First-principles data

A sheet of Al4TeSeS2 was studied in B3LYP+D3(BJ)-ATM, where its calculated band-gap energy equals 2.8 eV.